Computed values

Compound; Case; Theory; Theoretical energy band gap [eV]; lab value
kesterite Cu2ZnSnSe4; at 4.5 GPa; HISS+SOC; 1.24; Cu2ZnSnSe4 (kesterite, I-4) at ambient pressure: band gap = 1.0 eV (approximate value)